Computed values

Formula & Space group & Case & Theory & Remark & Result \\
\hline
rutile (titanium dioxide) & - & chromium substitutional on titanium, charge +1, spin 1/2, about C1 symmetry, nucleus: O with 1 Cr at 1.84 Å and 2 Ti at 2.01 to 2.06 Å, 1.84 Å from the atom with the most spin & r2SCAN on HSE06 geometries & - & quadrupole coupling eQVzz/h of ¹⁷O -2.91 MHz; net spin on the atom (in its Voronoi cell) -0.002 electrons \\
zirconium silicate (ZrSiO4) & I4_1/amd & hydrogen interstitial adjacent to a hydrogen interstitial, charge -1, spin 1/2, about C1 symmetry, nucleus: O with 1 Si at 1.61 Å and 2 Zr at 2.18 to 2.19 Å, 2.19 Å from the atom with the most spin & r2SCAN on HSE06 geometries & this charge is never the stable one & quadrupole coupling eQVzz/h of ¹⁷O -2.62 MHz; net spin on the atom (in its Voronoi cell) 0.025 electrons \\
monoclinic gallium oxide & - & iron substitutional on gallium adjacent to a tin substitutional on gallium, charge +1, spin 5/2, on the Ga site with 6 O at a mean 2.00 Å and the Ga site with 6 O at a mean 2.00 Å, about C1 symmetry, nucleus: O with 2 Ga at 1.84 Å and 1 Fe at 1.93 Å, 1.93 Å from the atom with the most spin & r2SCAN on HSE06 geometries & - & quadrupole coupling eQVzz/h of ¹⁷O 5.44 MHz; net spin on the atom (in its Voronoi cell) 0.143 electrons \\
monoclinic zirconia & - & nitrogen substitutional on oxygen adjacent to a nitrogen substitutional on oxygen, charge +1, spin 1/2, on the O site with 3 Zr at a mean 2.09 Å and the O site with 3 Zr at a mean 2.09 Å, about C1 symmetry, nucleus: O with 4 Zr at 2.16 to 2.28 Å, 5.09 Å from the atom with the most spin & r2SCAN on HSE06 geometries & - & quadrupole coupling eQVzz/h of ¹⁷O -0.88 MHz; net spin on the atom (in its Voronoi cell) 0.008 electrons \\
ordered Hf0.5Zr0.5O2 & Pc & yttrium substitutional on hafnium, polar orthorhombic phase, Hf and Zr in alternate (001) planes, charge +1, spin 1, about C1 symmetry, nucleus: O with 2 Hf at 2.14 to 2.20 Å, 1 Zr at 2.32 Å and 1 O at 2.36 Å, with the most spin & r2SCAN on HSE06 geometries & a lower, rearranged state exists; the defect's images may have set the spin's place & quadrupole coupling eQVzz/h of ¹⁷O -8.37 MHz; net spin on the atom (in its Voronoi cell) 0.569 electrons \\
hafnon (hafnium silicate) & - & nitrogen substitutional on oxygen adjacent to a silicon antisite on the hafnium site, charge 0, spin 1/2, about Cs symmetry, nucleus: O with 1 Si at 1.63 Å and 2 Hf at 2.11 to 2.27 Å, 2.92 Å from the atom with the most spin, mean of 2 alike & DD-PBE0 on HSE06 geometries & the sign means little, as η is near 1 & quadrupole coupling eQVzz/h of ¹⁷O -2.85 MHz \\
rutile tin dioxide & - & mercury substitutional on tin, charge +1, spin 1/2, about C2h symmetry, nucleus: O with 1 Hg at 2.05 Å and 2 Sn at 2.09 to 2.13 Å, 2.65 Å from the atom with the most spin, mean of 2 alike & HSE06 & the sign means little, as η is near 1 & quadrupole coupling eQVzz/h of ¹⁷O -11.0 MHz; field-gradient asymmetry η 0.93 \\
alpha-quartz GeO2 & P3121 & Al on Ge's site next to Hf on Ge's site, charge 0, spin 1/2, about C1 symmetry, nucleus: O with 1 Ge at 1.74 Å and 1 Al at 1.75 Å, 2.46 Å from the atom with the most spin & r2SCAN on HSE06 geometries & HSE06, which gave the structure, may spread the hole too far; the sign means little, as η is near 1 & quadrupole coupling eQVzz/h of ¹⁷O 4.68 MHz \\
α-alumina & - & rhodium substitutional on aluminum, charge -1, spin 1/2, about C1 symmetry, nucleus: O with 4 Al at 1.81 to 2.01 Å, 4.27 Å from the atom with the most spin & PBEsol on HSE06 geometries & the sign means little, as η is near 1 & quadrupole coupling eQVzz/h of ¹⁷O 2.04 MHz \\
tetragonal strontium titanate & I4/mcm & rhenium substitutional on titanium, charge +2, spin 1/2, about C1 symmetry, nucleus: O with 1 Re at 1.95 Å, 1 Ti at 2.02 Å and 2 Sr at 2.72 to 2.74 Å, 1.95 Å from the atom with the most spin & r2SCAN on HSE06 geometries & some of the distortion may be the host's own & quadrupole coupling eQVzz/h of ¹⁷O -2.73 MHz; net spin on the atom (in its Voronoi cell) 0.067 electrons \\
wurtzite AlN & P63mc & O on N's site next to Zn on Al's site, charge +1, spin 1/2, about Cs symmetry, nucleus: O with 3 Al at 1.88 to 1.91 Å and 1 Zn at 2.15 Å, part of the defect, 3.34 Å from the atom with the most spin & r2SCAN on HSE06 geometries & - & quadrupole coupling eQVzz/h of ¹⁷O 0.77 MHz; net spin on the atom (in its Voronoi cell) 0.001 electrons \\
bixbyite In2O3 & Ia-3 & Ga on In's site next to N on O's site, charge +3, spin 1, on the In site with 6 O at a mean 2.19 Å, about C1 symmetry, nucleus: O with 1 N at 1.25 Å and 2 In at 2.44 to 2.48 Å, 1.25 Å from the atom with the most spin & r2SCAN on HSE06 geometries & the ground state is unsure & quadrupole coupling eQVzz/h of ¹⁷O -6.98 MHz; net spin on the atom (in its Voronoi cell) 0.605 electrons \\
zinc oxide (ZnO) & - & rhenium substitutional on zinc, charge +2, spin 3/2, about Cs symmetry, nucleus: O with 3 Zn at 2.03 to 2.07 Å and 1 Re at 2.04 Å, 2.04 Å from the atom with the most spin & r2SCAN on HSE06 geometries & - & quadrupole coupling eQVzz/h of ¹⁷O -2.11 MHz; net spin on the atom (in its Voronoi cell) 0.131 electrons \\
monoclinic hafnium oxide & P2_1/c & tin substitutional on hafnium adjacent to an yttrium substitutional on hafnium, charge +1, spin 1, about C1 symmetry, nucleus: O with 3 Hf at 2.05 to 2.21 Å, 2.59 Å from the atom with the most spin & r2SCAN on HSE06 geometries & - & quadrupole coupling eQVzz/h of ¹⁷O -2.42 MHz; net spin on the atom (in its Voronoi cell) 0.119 electrons \\
IGZO (InGaZnO4) & P2/m & nitrogen substitutional on oxygen adjacent to a tungsten substitutional on indium, Ga and Zn ordered in rows, charge +1, spin 1/2, on the In site with 6 O at a mean 2.19 Å and the O site with 1 Ga and 3 In at a mean 2.15 Å, about Cs symmetry, nucleus: O with 1 Ga at 1.96 Å and 3 In at 2.18 to 2.22 Å, 4.09 Å from the atom with the most spin, mean of 2 alike & r2SCAN on HSE06 geometries & sensitive to the k-mesh & quadrupole coupling eQVzz/h of ¹⁷O -1.48 MHz; net spin on the atom (in its Voronoi cell) 0.009 electrons \\
bixbyite yttrium oxide & - & bismuth substitutional on yttrium, charge +1, spin 1/2, on the Y site with 6 O at a mean 2.28 Å, about S6 symmetry, nucleus: O with 1 Bi at 2.26 Å and 3 Y at 2.29 to 2.37 Å, 2.26 Å from the atom with the most spin, mean of 6 alike & r2SCAN on HSE06 geometries & this charge is never the stable one & quadrupole coupling eQVzz/h of ¹⁷O -4.17 MHz; net spin on the atom (in its Voronoi cell) 0.121 electrons \\